Calculated properties

trigonal Sc3As2S (space group P-3m1, No. 164), under biaxial strain of +3.6% in the (0001) plane by r²SCAN -> density of electronic states g(E) within roughly 0.2 eV on either side of the Fermi level 0.331 states/eV per atom, total energy per atom referenced to zero strain 26.93 meV/atom, mean in-plane stress σ∥ (positive = tensile) 5.847 GPa
tetragonal MgPd5Se (space group P4/mmm, No. 123), cell parameters taken from MgPd5Te by LAK -> density of electronic states g(E) within roughly 0.2 eV on either side of the Fermi level 0.393 states/eV per atom
cubic ScZnIn (space group F-43m, No. 216) by r²SCAN -> density of electronic states g(E) within roughly 0.2 eV on either side of the Fermi level 0.201 states/eV per atom, average Fermi velocity 3.872 10⁵ m/s, ħω_p (directional average) 1.833 eV, ρ0λ averaged over transport directions 54.71 10⁻¹⁶ Ω m²
rhombohedral NiAg (space group R-3m, No. 166) by LDA -> density of electronic states g(E) within roughly 0.2 eV on either side of the Fermi level 1.186 states/eV per atom, average Fermi velocity 2.552 10⁵ m/s, spin polarization around the Fermi energy -70.51 %, maximum local spin moment 0.571 Bohr magnetons
Ta3Pt4 (space group I4/mmm) by LAK -> density of electronic states g(E) within roughly 0.2 eV on either side of the Fermi level 0.402 states/eV per atom
orthorhombic MoCu (space group Pmmn, No. 59) by SCAN+rVV10 -> density of electronic states g(E) within roughly 0.2 eV on either side of the Fermi level 0.556 states/eV per atom, average Fermi velocity 4.533 10⁵ m/s
hexagonal ScPt2Zn3 (space group P6/mmm, No. 191), under biaxial strain of +1% in the (0001) plane by WC -> density of electronic states g(E) within roughly 0.2 eV on either side of the Fermi level 0.563 states/eV per atom, total energy per atom referenced to zero strain 2.148 meV/atom, mean in-plane stress σ∥ (positive = tensile) 1.994 GPa
orthorhombic Ta2NbWRu2 (space group Cmmm, No. 65), uniaxially strained by +3% along [001] by r2SCAN-L -> density of electronic states g(E) within roughly 0.2 eV on either side of the Fermi level 0.662 states/eV per atom
orthorhombic TiRu3Al2 (space group Cmmm, No. 65) by r²SCAN -> density of electronic states g(E) within roughly 0.2 eV on either side of the Fermi level 0.693 states/eV per atom, ħω_p (directional average) 5.314 eV, ρ0λ averaged over transport directions 9.331 10⁻¹⁶ Ω m²
tetragonal Cu4As (space group I4/m, No. 87), uniaxially strained by -2.4% along [110] by r2SCAN+D3(BJ) -> density of electronic states g(E) within roughly 0.2 eV on either side of the Fermi level 0.276 states/eV per atom, total energy per atom referenced to zero strain 2.175 meV/atom, uniaxial stress (+ tensile, − compressive) -2.223 GPa
Y4NO3 (space group Pm-3m) by HSE12s+SOC -> density of electronic states g(E) within roughly 0.2 eV on either side of the Fermi level 0.233 states/eV per atom
tetragonal TiRhNi2 (space group I4/mmm, No. 139) by PBEsol+SOC -> density of electronic states g(E) within roughly 0.2 eV on either side of the Fermi level 1.125 states/eV per atom, maximum local spin moment 0.314 Bohr magnetons, maximum absolute local orbital moment 0.031 Bohr magnetons